DFT results

Within ωB97X-D3(BJ), the gas-phase ligand exchange via proton transfer Rh(CH2CHCH2)(CO)2 + CH3C(O)OH → Rh(CH3C(O)O)(CO)2 + CH3CHCH2 is found to have a ΔS_rxn at 298 K and 1 bar of 0.5 J/(mol K) and a reaction zero-point energy change ΔE_ZPE of -1.8 kJ/mol.

the ligand redistribution CoCl2(g) + Si2H6(g) → CoHCl(g) + SiH3SiH2Cl(g) was studied in ωB97X-D3(BJ), where its ΔS_rxn at 298 K and 1 bar equals 20.8 J/(mol K) and its reaction zero-point energy change ΔE_ZPE equals -3.3 kJ/mol.

the gas-phase formation of WO2(SiHCl2)Cl and HCl from WO2Cl2 and SiH2Cl2 by silylation was studied in ωB97X-D3(BJ), where its ΔS_rxn at 298 K and 1 bar equals -10.3 J/(mol K) and its reaction zero-point energy change ΔE_ZPE equals -6.4 kJ/mol.

Within ωB97X-D3(BJ), the gas-phase silylation Mo(CH2CHCH2)Cp(CO)2 + SiHCl3 → Mo(SiCl3)Cp(CO)2 + CH3CHCH2 (remark: an atom bridges the metal and another atom in the product) is found to have a ΔS_rxn at 298 K and 1 bar of 22.9 J/(mol K) and a reaction zero-point energy change ΔE_ZPE of 0.2 kJ/mol.

Within ωB97X-D3(BJ), the gas-phase ligand exchange Al(CH3CH(CH3)O)(CH3)2 + Ga(CH3)3 → Al(CH3)3 + Ga(CH3CH(CH3)O)(CH3)2 is found to have a ΔS_rxn at 298 K and 1 bar of -8.7 J/(mol K) and a reaction zero-point energy change ΔE_ZPE of -1.1 kJ/mol.

Within ωB97X-D3(BJ), the gas-phase protolysis TaH3Cp2 + HCOOH → TaH3(HCOO)Cp + CpH is found to have a ΔS_rxn at 298 K and 1 bar of 33.0 J/(mol K) and a reaction zero-point energy change ΔE_ZPE of -7.1 kJ/mol.

the gas-phase ligand exchange ReCl5 + SiH2I2 → ReCl4I + SiH2ClI was studied in ωB97X-D3(BJ), where its ΔS_rxn at 298 K and 1 bar equals 13.5 J/(mol K) and its reaction zero-point energy change ΔE_ZPE equals 0.3 kJ/mol.

the protonolysis reaction SiI3CH3(g) + HI(g) → SiI4(g) + CH4(g) was studied in ωB97X-D3(BJ), where its ΔS_rxn at 298 K and 1 bar equals -22.5 J/(mol K) and its reaction zero-point energy change ΔE_ZPE equals 8.0 kJ/mol.

the gas-phase reaction MoO2(acac)2 + SiH3NHSiH3 → MoO(N(SiH3)2)(acac)2(OH) (second reactant: a molecular model of an imide bridge; surface modeled: silicon nitride; acac: acetylacetonate) was studied in ωB97X-D3(BJ), where its ΔS_rxn at 298 K and 1 bar equals -197.1 J/(mol K) and its reaction zero-point energy change ΔE_ZPE equals 3.4 kJ/mol.

Within ωB97X-D3(BJ), the abstraction Al(CH3CH(CH3)O)(CH3)2 + H → Al(CH3CH(CH2)O)(CH3)2 + H2 in the gas phase is found to have a ΔS_rxn at 298 K and 1 bar of 16.3 J/(mol K) and a reaction zero-point energy change ΔE_ZPE of -12.6 kJ/mol.

the gas-phase ligand exchange Cu(P(CH3)3)Cp + Al(CH3)3 → Cu(P(CH3)3)(CH3) + Al(CH3)2Cp was studied in ωB97X-D3(BJ), where its ΔS_rxn at 298 K and 1 bar equals 0.9 J/(mol K) and its reaction zero-point energy change ΔE_ZPE equals 2.5 kJ/mol.

the protonolysis reaction WOF4(g) + H2O2(g) → WO(OOH)F3(g) + HF(g) was studied in ωB97X-D3(BJ), where its ΔS_rxn at 298 K and 1 bar equals -15.0 J/(mol K) and its reaction zero-point energy change ΔE_ZPE equals -4.6 kJ/mol.

the gas-phase ligand exchange MoHCp(CO)3 + SiH3N(CH3)2 → Mo(N(CH3)2)Cp(CO)3 + SiH4 was studied in ωB97X-D3(BJ), where its ΔS_rxn at 298 K and 1 bar equals -35.8 J/(mol K) and its reaction zero-point energy change ΔE_ZPE equals -4.3 kJ/mol.

Within ωB97X-D3(BJ), the gas-phase protolysis MnCp2 + CH3OH → Mn(CH3O)Cp + CpH (remark: a ground state's spin is unsure) is found to have a ΔS_rxn at 298 K and 1 bar of 30.2 J/(mol K) and a reaction zero-point energy change ΔE_ZPE of -1.3 kJ/mol.

Within ωB97X-D3(BJ), the gas-phase ligand exchange WO2Cl2 + GeH4 → WH(O)2Cl + GeH3Cl is found to have a ΔS_rxn at 298 K and 1 bar of 23.6 J/(mol K) and a reaction zero-point energy change ΔE_ZPE of 2.0 kJ/mol.

Within ωB97X-D3(BJ), the ligand redistribution RuOF4(g) + SiH2Cl2(g) → RuOClF3(g) + SiH2ClF(g) is found to have a ΔS_rxn at 298 K and 1 bar of 15.7 J/(mol K) and a reaction zero-point energy change ΔE_ZPE of 0.4 kJ/mol.

Within ωB97X-D3(BJ), the gas-phase ligand exchange MoO2(acac)2 + AlCl3 → MoO2(acac)Cl + Al(acac)Cl2 (acac: acetylacetonate) is found to have a ΔS_rxn at 298 K and 1 bar of 16.2 J/(mol K) and a reaction zero-point energy change ΔE_ZPE of 1.8 kJ/mol.

Within ωB97X-D3(BJ), the gas-phase reaction between ReCl5 and CH3 yielding ReCl4 and CH3Cl by abstraction is found to have a ΔS_rxn at 298 K and 1 bar of 22.9 J/(mol K) and a reaction zero-point energy change ΔE_ZPE of 16.3 kJ/mol.

the gas-phase oxidative addition Ru(tmm)(CO)2 + PH3 → RuH(PH2)(tmm)(CO)2 (tmm: trimethylenemethane) was studied in ωB97X-D3(BJ) (remark: a species has a lower, rearranged form; a species is a high-lying triplet, not what would really form), where its ΔS_rxn at 298 K and 1 bar equals -126.4 J/(mol K) and its reaction zero-point energy change ΔE_ZPE equals -3.8 kJ/mol.

the protonolysis reaction WCl5(g) + H2O2(g) → W(OOH)Cl4(g) + HCl(g) was studied in ωB97X-D3(BJ), where its ΔS_rxn at 298 K and 1 bar equals -14.2 J/(mol K) and its reaction zero-point energy change ΔE_ZPE equals -7.6 kJ/mol.

the gas-phase reaction HfCpCl3 + B(OH)(OSiH3)2 → Hf(OB(OSiH3)2)Cl3 + CpH (second reactant: a molecular model of boron's hydroxyl; surface modeled: silica) was studied in ωB97X-D3(BJ) (remark: the new group bends back onto the metal, which a surface may not allow), where its ΔS_rxn at 298 K and 1 bar equals -3.4 J/(mol K).

Within ωB97X-D3(BJ), the gas-phase oxidative addition Pt(CH3)2(CO) + H2O → PtH(CH3)2(OH)(CO) (remark: a species has a lower, rearranged form) is found to have a ΔS_rxn at 298 K and 1 bar of -152.1 J/(mol K) and a reaction zero-point energy change ΔE_ZPE of 7.7 kJ/mol.

Mo(C6H6)(CO)2 + CH3OH → MoH(C6H6)(CH3O)(CO)2 (gas phase, oxidative addition) was studied in ωB97X-D3(BJ) (remark: the path may end in a higher isomer of the product), where its ΔS_rxn at 298 K and 1 bar equals -168.0 J/(mol K) and its reaction zero-point energy change ΔE_ZPE equals -3.7 kJ/mol.

Within ωB97X-D3(BJ), the reaction Ru(C2H5)(C5H5)(CO)2 + GeH4 → RuH(C5H5)(CO)2 + GeH3CH2CH3 in the gas phase is found to have a ΔS_rxn at 298 K and 1 bar of 31.4 J/(mol K) and a reaction zero-point energy change ΔE_ZPE of 2.4 kJ/mol.

Within ωB97X-D3(BJ), the gas-phase protolysis MgCp2 + HCOOH → Mg(HCOO)Cp + CpH is found to have a ΔS_rxn at 298 K and 1 bar of 28.2 J/(mol K) and a reaction zero-point energy change ΔE_ZPE of -1.8 kJ/mol.

Within ωB97X-D3(BJ), the gas-phase oxidative addition Rh(C2H4)Cp + HF → RhH(C2H4)CpF is found to have a ΔS_rxn at 298 K and 1 bar of -141.6 J/(mol K) and a reaction zero-point energy change ΔE_ZPE of 8.4 kJ/mol.

Within ωB97X-D3(BJ), the gas-phase protolysis MgCp2 + CH3OH → Mg(CH3O)Cp + CpH is found to have a ΔS_rxn at 298 K and 1 bar of 28.9 J/(mol K) and a reaction zero-point energy change ΔE_ZPE of -3.1 kJ/mol.

Within ωB97X-D3(BJ), the gas-phase ligand exchange Hf(N(CH3)2)4 + Al(CH3)2Cl → Hf(N(CH3)2)3Cl + Al(N(CH3)2)(CH3)2 is found to have a ΔS_rxn at 298 K and 1 bar of -17.2 J/(mol K) and a reaction zero-point energy change ΔE_ZPE of 5.6 kJ/mol.

Within ωB97X-D3(BJ), the insertion B(CH3)3(g) + SiHCl(g) → CH3B(CH3)SiHClCH3(g) is found to have a ΔS_rxn at 298 K and 1 bar of -155.2 J/(mol K) and a reaction zero-point energy change ΔE_ZPE of 10.3 kJ/mol.

Within ωB97X-D3(BJ), the gas-phase protolysis MoOCl3 + (CH3)3CNH2 → MoO((CH3)3CNH)Cl2 + HCl is found to have a ΔS_rxn at 298 K and 1 bar of -36.9 J/(mol K) and a reaction zero-point energy change ΔE_ZPE of -11.0 kJ/mol.

gas-phase oxidative addition of SiH2Cl2 at Rh(hfac)(CO) to form RhH(SiHCl2)(hfac)(CO) (hfac: hexafluoroacetylacetonate) was studied in ωB97X-D3(BJ), where its ΔS_rxn at 298 K and 1 bar equals -178.2 J/(mol K) and its reaction zero-point energy change ΔE_ZPE equals 5.3 kJ/mol.

Within ωB97X-D3(BJ), the gas-phase protolysis Ta(NH2)2Br3 + NH3 → Ta(NH2)3Br2 + HBr is found to have a ΔS_rxn at 298 K and 1 bar of -3.0 J/(mol K) and a reaction zero-point energy change ΔE_ZPE of -9.2 kJ/mol.